Calculations on the reaction NiCl2* + TMEDA(g) → NiCl2(TMEDA)* (TMEDA = tetramethylethylenediamine) at a top Ni atom (originally bonded to 5 O) on clean (100) surface of NiO (1.38 nm² cell) with HSE06-D3(BJ)//r²SCAN+rVV10 (remark: not checked against measurements) yield a reaction energy of the ligand's uptake of -1.34 eV. Calculations on an O atom (bonded to 4 Hf at 2.11 to 2.34 Å; 2.4 Å from the defect's centre; 4.7 Å into the amorphous HfO2 from the interface) at an O vacancy (charge +2; 5.2 Å into the amorphous HfO2 from the interface) in a stack of a-HfO2-coated WS2 monolayer with r²SCAN ΔSCF on HSE06+D3(BJ) geometries (remark: atoms' shifts narrowly missed their lab check; one small model of the interface; includes a wider rearrangement of the stack) yield a core-level O 1s binding-energy shift (relative to the mean line inside the amorphous HfO2 without the defect) of 1.23 eV. Calculations on scandium and vanadium co-doped HfO2, monoclinic P21/c polymorph, 9.38% and 9.38% of cation sites respectively (stress-free, one quasi-random Hf26Sc3V3O64 cell) with DFT (LDA) (remark: not checked against measurements) yield a calculated band gap (counting any defect levels) of 1.59 eV. With ωB97M-V/SMD//B3LYP-D4, we obtain for the third transition state in the aqueous cleavage of the Ge-O bond of Ge(OH)3-OSiH3 (a cluster model of SiGe's oxide) by oxalic acid (3 further explicit waters, etchant at 1 mol/L, associative path; at this point: Ge-O forms and 3 H transfers) a Ge-O Wiberg bond order (bond to the leaving group) of 0.66, an intrinsic atomic orbital charge on the central Ge of 1.71 e, an intrinsic atomic orbital charge on the leaving O of -1.00 e and a Ge-O Wiberg bond order (forming bond) of 0.20. With TASK, we obtain for Pt on Si's site with added H near the interface of SiO2 on Si(001) (3.6 Å into the Si from interface 1) (remark: one site in one model; shallow levels aren't counted) a stable charge with the Fermi level at the VBM of Si of 1 e and a stable charge with the Fermi level at the CBM of Si of -1 e. Calculations on Ge on Zr's site in ZrSiO4 (I41/amd) with DFT-HSE06 yield a lowest stable charge of -2 e. With HSE06 ΔSCF on r²SCAN geometries, we obtain for an O atom (of a hydroxyl; neighbours In at 2.22 Å (which has 6 O), In at 2.23 Å (6 O); H at 0.968 Å; 0.97 Å from the defect) at interstitial H (charge -1; as a hydroxyl; nearest metals In at 2.5 Å, In at 2.6 Å, In at 2.8 Å, In at 2.9 Å and In at 3.3 Å) in amorphous indium-zinc oxide (1:2 In:Zn) (remark: a learned potential made the glass; metals trap two of the electrons, and in HSE06 such forms are almost never as stable as charge +1; includes a lasting rearrangement of the glass; without the cell's charged background, about 0.2 eV higher per unit of positive charge) a core-level O 1s binding-energy shift (relative to its element's mean in the defect-free film) of 1.48 eV. With r²SCAN+rVV10 on rescaled r²SCAN geometries, we obtain for an interstitial boron atom (B_i) in hexagonal TaN (P-62m) (B takes a site of N and pushes that atom out, under 1 bar each of B2H6 and H2, if no compound forms) (remark: not checked against measurements) a log10 of the solubility in B atoms per host atom (100 °C) of -38.8, a log10 of the solubility in B atoms per host atom (400 °C) of -19.1 and a log10 of the solubility in B atoms per host atom (800 °C) of -9.8.